Computed values

When the TaNiS$_5$ (041) surface [Cmcm] (S-terminated, with S, NiS (out of NiS$_2$), TaS, S and S beneath and, on the other side, S-terminated, with S (out of NiS$_2$), TaS and S beneath) is calculated with r2SCAN+rVV10, the mean surface energy is 0.33 J/m² and the mean tensile surface stress averaged over directions is 0.2 N/m.